Computed values

With HSE06, we obtain for Ag4RuO5 (space group P-1) a total magnetic moment per atom of 0.00 μ_B/atom. With r2SCAN+U, we obtain for Ca2NiMoO6 (space group C2/m) a total magnetic moment per atom of 0.00 μ_B/atom. With r2SCANh, we obtain for NbPO5 (space group C2) a total magnetic moment per atom of 0.00 μ_B/atom. Calculations on GaP3N6 (space group P6/mmm) with r2SCAN+rVV10 yield a total magnetic moment per atom of 0.00 μ_B/atom. Calculations on NiAl3SiN5 (space group P21) with r2SCAN yield a total magnetic moment per atom of 0.00 μ_B/atom. With r2SCAN+rVV10, we obtain for TiGe2N4 (space group R-3) a total magnetic moment per atom of 0.00 μ_B/atom. In experiments on Mn3GeN (T4 tetragonal, I4/mcm), the saturation moment per atom is 0.158 μB (approximate, extrapolated to 0 K and infinite field). Calculations on Mn3GeN (space group Cmcm) with r2SCAN yield a total magnetic moment per atom of 0.00 μ_B/atom. With r2SCAN, we obtain for Mg2ZrAu (space group P-3m1) (remark: the magnetic order is undecided) a total magnetic moment per atom of 0.00 μ_B/atom. Calculations on Fe5GeO8 (space group F-43m) with r2SCAN yield a total magnetic moment per atom of 0.86 μ_B/atom. Calculations on zinc-blende CoC with r2SCAN+rVV10 yield a total magnetic moment per atom of 0.00 μ_B/atom. Calculations on Na2SeI6 (space group Fddd) with r2SCAN+rVV10 yield a total magnetic moment per atom of 0.00 μ_B/atom. Calculations on Fe2ZrS7 (space group Cm) with r2SCAN+rVV10 yield a total magnetic moment per atom of 0.01 μ_B/atom. Calculations on Li2Co2Rh2Ga5 (space group R-3m) with r2SCAN yield a total magnetic moment per atom of 0.00 μ_B/atom. With r2SCAN, we obtain for Ti3WN6 (space group P-1) a total magnetic moment per atom of 0.00 μ_B/atom. Calculations on HfNb3Fe4Al16 (space group P4/mmm) with r2SCAN (remark: the magnetic order is undecided) yield a total magnetic moment per atom of 0.35 μ_B/atom. In the lab, Fe5Si3 (D8_8 (Mn5Si3 type), P63/mcm) shows a saturation moment per atom of 0.606 μB (0 K). With PBEsol, we obtain for Fe5Si3 (space group I4/mcm) a total magnetic moment per atom of 0.00 μ_B/atom. Calculations on Mn2InC (space group R-3m) with r2SCAN yield a total magnetic moment per atom of 0.00 μ_B/atom. Calculations on Na4WSe4S (space group P21) with r2SCAN yield a total magnetic moment per atom of 0.00 μ_B/atom. With r2SCAN+rVV10, we obtain for MnSb2Se5 (space group P1) a total magnetic moment per atom of 0.00 μ_B/atom. Calculations on CaF2 (space group P42/mnm) with r2SCAN yield a total magnetic moment per atom of 0.00 μ_B/atom. Calculations on Nb2VO3 (space group P4mm) with r2SCAN (remark: the magnetic order is undecided) yield a total magnetic moment per atom of 0.07 μ_B/atom. With r2SCAN, we obtain for Li5Sc6Cu6BeGa4Al (space group P1) a total magnetic moment per atom of 0.00 μ_B/atom. With r2SCAN, we obtain for ordered BaGe0.5Si0.5P2 (space group P-1) a total magnetic moment per atom of 0.00 μ_B/atom. Calculations on Fe3CrO6 (space group Cm) with r2SCAN+U yield a total magnetic moment per atom of 0.20 μ_B/atom. Calculations on Bi2IrO5 (space group Pbam) with r2SCAN+rVV10 yield a total magnetic moment per atom of 0.00 μ_B/atom. With r2SCAN+U, we obtain for MnAlBO5 (space group Pnnm) a total magnetic moment per atom of 0.00 μ_B/atom. With r2SCAN, we obtain for ZnGeSiO5 (space group P2/c) a total magnetic moment per atom of 0.00 μ_B/atom. Calculations on GaHf2O4 (space group Pm) with r2SCAN yield a total magnetic moment per atom of 0.00 μ_B/atom. Calculations on RhVS4 (space group Pnma) with r2SCAN+rVV10 (remark: the magnetic order is undecided) yield a total magnetic moment per atom of 0.33 μ_B/atom. Calculations on ordered Mg0.4Cd0.6S (space group Imm2) with r2SCAN+rVV10 yield a total magnetic moment per atom of 0.00 μ_B/atom. With r2SCAN+U, we obtain for Cu2Au2O5 (space group I41/a) a total magnetic moment per atom of 0.22 μ_B/atom. With r2SCAN, we obtain for LiV2Mn6Ru16Al6Si (space group Fm-3m) a total magnetic moment per atom of 0.00 μ_B/atom.